Computed values

Formula	Space group	Case	Method	Remark	Result
aqueous half-reaction [MoO(H2O)5]²⁺ + e⁻ ⇌ [Mo(OH)2(H2O)4]⁺	-	-	r²SCAN-D4/SMD//B3LYP-D4 with 12 explicit outer waters	the method's mean absolute error on like measurements is 0.30 V; a structure keeps a stray imaginary mode	standard reduction potential vs SHE 0.11 V
gaseous Sc(MeCp)⁻	-	anion of: (methylcyclopentadienyl)scandium	ωB97M-V//ωB97X-D3(BJ)	-	ground-state spin multiplicity 2
ZrO₂ in the tetragonal P42/nmc structure with Ba replacing 6.25% of the cations, charge-balanced by vacancies on 3.12% of the O sites	-	no applied stress, one SQS realization with cell contents Zr₃₀Ba₂O₆₂	r²SCAN+rVV10	the tetragonal cell is distorted, and is tetragonal only on average	mean Born effective charge of Ba 2.77 e; mean Born effective charge of Zr 5.42 e; mean Born effective charge of O -2.71 e
germanium-doped Hf₀.₅Zr₀.₅O₂, monoclinic P21/c polymorph, 18.8% cation-site doping	-	no applied stress, one SQS realization with cell contents Hf₁₃Zr₁₃Ge₆O₆₄	r²SCAN+rVV10	not checked against measurements; the monoclinic phase is strongly distorted	shortest edge of the pseudocubic cell 5.057 Å; middle edge of the pseudocubic cell 5.062 Å; longest edge of the pseudocubic cell 5.356 Å
N_i at the Σ5 (310)[001] STGB of CsCl-type IrAl	-	areal solute density 1/0.85 nm⁻²	DFT-r2SCAN	not checked against measurements	Rice-Wang change in the work of separation per solute atom (negative if embrittling) (solute at its most stable site on either fracture surface) -0.57 eV; change in the work of separation per area (solute at its most stable site on either fracture surface) -0.11 J/m²; free-surface segregation energy from an interstitial site in bulk IrAl (negative if bound) (solute at its most stable site on either fracture surface) -3.54 eV
methylated amorphous SiO₂ with 2.8 Si-CH₃/nm² and 1.4 OH/nm² (model of SiOCH)	-	tricarbonyl(1,3-cyclohexadiene)ruthenium adsorbed on a full inhibitor layer of butylphosphonic acid (bound by BuPO3H2 + OH* → PC4H10O3* + H2O; 0.7 per nm²), cell footprint 1.45 nm²	rev-vdW-DF2//r²SCAN+rVV10	not checked against measurements; one patch of a glass that a learned potential made; the slab may have a lower form	molecular adsorption energy (negative if bound) -0.60 eV
cyclo[CH2CH2CH2CHCH] adsorbed on Mo(321)	-	-	detailed balance with unit sticking on RPBE//rev-vdW-DF2	the same calculation in rev-vdW-DF2 missed its lab check on binding energies	log10 of the desorption rate constant in s⁻¹ (200 °C) 8.7; log10 of the desorption rate constant in s⁻¹ (300 °C) 10.2; log10 of the desorption rate constant in s⁻¹ (400 °C) 11.2
4H-SiC	P63mc	Co on Si's site, 4H polytype, charge 0, spin 1/2, on the hexagonal site of Si, about Cs symmetry, nucleus: C with 4 Si at 1.87 to 1.89 Å, 4.76 Å from the atom with the most spin	r²SCAN on HSE06 geometries	may be spin-contaminated; in a test radical the isotropic part was over 25% off the all-electron value	isotropic ¹³C hyperfine coupling a 7.37 MHz; axial ¹³C hyperfine coupling b (A∥ = a + 2b) 1.09 MHz